{"compound": "H-passivated Si(001)-(2×1)", "system": "reaction Si3H8(g) + H* → Si2H5* + SiH4(g) (exchange with a surface group; the molecule's Si atom gives one of its own H atoms to the leaving group, and takes the surface's) at a surface Si atom, in-plane supercell area 2.36 nm²", "method": "transition-state theory on ωB97M-V//r2SCAN+rVV10", "remark": "not checked against measurements", "log10 of the rate constant of crossing the barrier in s⁻¹ (from the adsorbed state, 800 °C)": 5.1, "log10 of the rate constant of crossing the barrier in s⁻¹ (from the adsorbed state, 1000 °C)": 6.3}
{"compound": "α-cristobalite SiO2(101) with 4.9 single silanols per nm²", "system": "reaction O-Hf(C5H5)(NMe2)2* + O3 → O-Hf(C5H5)(NMe2)(NMeCH2-OOOH)* (oxidant's insertion; following O-H* + HfCp(NMe2)3 → O-Hf(C5H5)(NMe2)2* + HNMe2; the grafted Hf is bonded to one O of the surface), 1.63 nm² cell", "method": "transition-state theory on HSE06-D3(BJ)//r2SCAN+rVV10", "remark": "not checked against measurements; a barrierless path may exist; a higher saddle may lie on the way; a lower path may exist; an electron probably moves on adsorption; its electronic state is in doubt; one determinant describes ozone poorly; the surface has already gained unpaired spins", "log10 of the rate constant of crossing the barrier in s⁻¹ (from the adsorbed state, 100 °C)": 6.1, "log10 of the rate constant of crossing the barrier in s⁻¹ (from the adsorbed state, 200 °C)": 7.3, "log10 of the rate constant of crossing the barrier in s⁻¹ (from the adsorbed state, 300 °C)": 8.1, "log10 of the rate constant of crossing the barrier in s⁻¹ (from the adsorbed state, 400 °C)": 8.6}